Computed values

When D022 NbPd3 ((100) biaxial strain, ε = -1.2%) is calculated with PBE, the calculated Eg is 0.0 eV.